r²SCAN+SOC gives Nb3Ta2Zr (P4/mmm) (remark: doubtful: it includes the strain energy of another functional's geometry) an energy of formation of 0.05 eV/atom.
HSE06 hybrid DFT gives TaHfVO6 (P4_2nm) an energy of formation of -3.13 eV/atom.
HSE06 hybrid DFT predicts that ZrHfCN (P3m1) has an energy of formation of -1.47 eV/atom.
OFR2 gives PdSrAs (P6_3/mmc) (remark: doubtful: it includes the strain energy of another functional's geometry) an energy of formation of -1.01 eV/atom.
HSE06 hybrid DFT predicts that Al4In4As5Sb3 (Cm) (remark: doubtful: it includes the strain energy of another functional's geometry) has an energy of formation of -0.37 eV/atom.
r²SCAN+D3(BJ)-ATM gives a sheet of Hf4SSe6Te (Cm) (1 layer) an energy of formation of -1.46 eV/atom.
HSE06 hybrid DFT gives CuSr2Si2O7 (P-42_1m) an energy of formation of -2.71 eV/atom.
DFT (PBEsol) gives Lu5ScIrO12 (P1) an energy of formation of -3.01 eV/atom.
BEEF-vdW predicts that GaNa3I4 (I4/mmm) (remark: doubtful: it includes the strain energy of another functional's geometry) has an energy of formation of -1.25 eV/atom.
r2SCAN meta-GGA predicts that Ga2NP (Cm) has an energy of formation of -0.33 eV/atom.
DFT (PBEsol) predicts that AlAgSr2 (P2_1/m) has an energy of formation of -0.20 eV/atom.
WC predicts that Sc3Ru3Ge2Si (P-62m) (remark: doubtful: it includes the strain energy of another functional's geometry) has an energy of formation of -0.93 eV/atom.
DFT-LDA predicts that MnIr4 (I4/m) (remark: not the ground state; doubtful: it includes the strain energy of another functional's geometry) has an energy of formation of -0.02 eV/atom.
HSE06 hybrid DFT gives Al2Cu4Ni (Cm) (remark: doubtful: it includes the strain energy of another functional's geometry) an energy of formation of -0.21 eV/atom.
SOGGA11 predicts that Rh4Mn4Zr3HfGe4 (P-43m) (remark: doubtful: it includes the strain energy of another functional's geometry) has an energy of formation of -0.55 eV/atom.
DFT (PBEsol) gives CrMo4 (I4/m) an energy of formation of 0.05 eV/atom.
PET-OMat-S (machine-learned potential) predicts that Y4As2SbBi (P2/m) has an energy of formation of -1.27 eV/atom.
r2SCAN meta-GGA gives TiNb2Co4Ge4 (Imm2) an energy of formation of -0.37 eV/atom.
r2SCAN meta-GGA predicts that Mg8RuRh3Ir2Au2 (Pm) has an energy of formation of -0.43 eV/atom.
DFT (PBEsol) gives Lu4Ca3O9 (R3) an energy of formation of -3.31 eV/atom.
GAM predicts that GaAcF6 (R-3m) (remark: doubtful: it includes the strain energy of another functional's geometry) has an energy of formation of -3.46 eV/atom.
SevenNet-0 (machine-learned potential) predicts that ErPdAsP (P4/nmm) has an energy of formation of -0.99 eV/atom.
MS-PBEl gives AlZr3N (Cmcm) an energy of formation of -0.99 eV/atom.
r2SCAN meta-GGA predicts that Ta8RuAlC6 (P-6m2) has an energy of formation of -0.66 eV/atom.
PBEsol+D3(BJ) predicts that Sr2GeO4 (P21/c) (remark: doubtful: it includes the strain energy of another functional's geometry) has an energy of formation of -2.70 eV/atom.
PET-MAD-S 1.6 (machine-learned potential) predicts that Nb4Mo8Ir3Rh (Cm) has an energy of formation of -0.21 eV/atom.
DFT (PBEsol) gives AlSb (Cm) an energy of formation of 0.14 eV/atom. Experiment gives AlSb (zincblende, F-43m) a formation enthalpy of -50.4 kJ/mol, or -0.261 eV/atom (298.15 K).
PET-MAD-S 1.6 (machine-learned potential) predicts that 1T-SnSSe (remark: doubtful: it includes the strain energy of another functional's geometry) has an energy of formation of -0.45 eV/atom.
optB88-vdW predicts that IrYGe (Pnma) (remark: doubtful: it includes the strain energy of another functional's geometry) has an energy of formation of -0.95 eV/atom.
vdW-DF3-opt1 predicts that AuAg3Mg6Ba (P-6m2) (remark: doubtful: it includes the strain energy of another functional's geometry) has an energy of formation of -0.32 eV/atom.
HSE06 hybrid DFT predicts that Al3AuSc2 (P6_3/mmc) (remark: doubtful: it includes the strain energy of another functional's geometry) has an energy of formation of -0.65 eV/atom.
SevenNet-l3i5 (machine-learned potential) gives Si3GeS4 (C2) (remark: doubtful: it includes the strain energy of another functional's geometry) an energy of formation of -0.37 eV/atom.